- Al2Ga2Te2SeS, sheet: r²SCAN (remark: doubtful: it includes the strain energy of another functional's geometry) alloy formation energy referenced to the corresponding Al4Te2SeS and Ga4Te2SeS sheets -19.58 meV/atom
- AlGa3Te2SeS, isolated sheet: GGA-PBEsol alloy formation energy referenced to the corresponding Al4Te2SeS and Ga4Te2SeS sheets -24.70 meV/atom